{"formula": "triclinic MgBi2F12", "sg": "P-1", "xc": "r2SCAN+D3(BJ)", "unit-cell parameter a [Å]": 5.035, "unit cell dimension b [Å]": 5.452, "unit-cell edge length c [Å]": 8.666}
{"formula": "orthorhombic Cs2CaClI3", "sg": "Immm", "case": "(010)-oriented surface, t_film = 12.1 Å", "xc": "r2SCAN+D3(BJ)", "remark": "doubtful: it includes the strain energy of another functional's geometry", "surface energy σ [J/m2]": 0.19}
{"formula": "orthorhombic Sr2CeO4 (distrontium cerate)", "sg": "Pbam", "xc": "HSE06", "calculated largest energy gap near the Fermi level [eV]": 4.243, "calculated HOMO-LUMO energy gap ΔEHL [eV]": 4.243}
{"formula": "cubic IrBiSe", "sg": "P213", "case": "(001)-oriented surface, t_film = 12.6 Å", "xc": "PBEsol", "VBM depth below vacuum [eV]": 4.58}
{"formula": "tetragonal Mg12InSn3", "sg": "P4/mmm", "xc": "PBEsol", "near-Fermi-level density of states (DOS, window half-width ≈ 0.4 eV) [states/eV per atom]": 0.357}
{"formula": "tetragonal TaCu2Al", "sg": "P4/mmm", "case": "(110)-oriented surface, t_film = 8.1 Å", "xc": "TM", "calculated E_gap [eV]": 0.00}
{"formula": "hexagonal RbAlPH", "sg": "P63mc", "case": "Sn(P), on 1 of 18 sublattice sites", "xc": "HSE06", "substitution energy E_sub [eV]": 2.64}
{"formula": "monoclinic PtPdTe2Se2", "sg": "P21/c", "case": "(010)-oriented surface, t_film = 13.0 Å", "xc": "PBEsol", "electron work function [eV]": 4.81}
{"formula": "tetragonal Ni8Cu", "sg": "I4/mmm", "xc": "r²SCAN", "cell volume per atom [Å3/atom]": 10.6}
{"formula": "CaGeO3", "sg": "R-3", "case": "neutral Ca vacancy, 40-atom cell", "xc": "HSE06", "calculated largest energy gap near the Fermi level [eV]": 4.398, "calculated HOMO-LUMO energy gap ΔEHL [eV]": 0.221, "total spin moment per cell [μ_B]": 2, "maximum site-projected spin moment [μ_B]": 0.437}
{"formula": "SnSi3As4S4", "sg": "P1", "xc": "PBE0-1/3", "calculated E_gap [eV]": 3.07}
{"formula": "monoclinic Cr2ZrS4", "sg": "C2/m", "xc": "PBEsol", "near-Fermi-level density of states (DOS, window half-width ≈ 0.2 eV) [states/eV per atom]": 0.430, "spin polarization P close to the Fermi level [%]": 7.97, "GH [GPa]": 53.52, "aggregate Young's modulus Y (VRH) [GPa]": 134.4, "maximum site-projected spin moment [μ_B]": 2.603, "VRH Poisson's ratio": 0.256}
{"formula": "tetragonal Au6Ag", "sg": "P4/mmm", "xc": "HSE06", "near-Fermi-level density of states (DOS, window half-width ≈ 0.4 eV) [states/eV per atom]": 0.207}
{"formula": "triclinic LaTiO3 (lanthanum titanium trioxide)", "sg": "P-1", "case": "V(La)⁰, pure-element reservoirs, 30-atom supercell", "xc": "rev-vdW-DF2", "remark": "doubtful: it includes the strain energy of another functional's geometry", "formation enthalpy [eV]": 4.37}
{"formula": "AgBSe2", "sg": "P1", "xc": "GW (G₀W₀@r2SCAN)", "calculated largest energy gap near the Fermi level [eV]": 1.705, "calculated HOMO-LUMO energy gap ΔEHL [eV]": 1.705}
{"formula": "orthorhombic FeTi2O5 (iron dititanate)", "sg": "Cmcm", "case": "(001)-oriented surface, t_film = 15.0 Å", "xc": "PBEsol", "electron affinity (EA) [eV]": 3.67}